{"formula": "Ni2Sn", "sg": "P63/mmc", "xc": "PET-OMat-S (machine-learned potential)", "softest optical mode frequency at q = 0 (negative if unstable) [cm⁻¹]": 33.73}
{"formula": "SbVN2Cl2", "case": "sheet, +1.6% biaxial strain in its plane", "xc": "DFT-LDA", "work function φ [eV]": 5.99}